Simulation summary

At the r2SCAN+U level, Be2FeAl3O8 [P21/m, no. 11] shows a bulk modulus B_0 of 228 GPa.

According to r2SCAN, Be7C2N2 [Pmma, no. 51] has a bulk modulus B_0 of 211 GPa.

At the r2SCAN+U level, ZnPtV2O8 [Pnnm] shows a bulk modulus B_0 of 92 GPa.

According to PBEsol, K2MgAlGe2 [P-4m2, no. 115] has a bulk modulus B_0 of 23 GPa.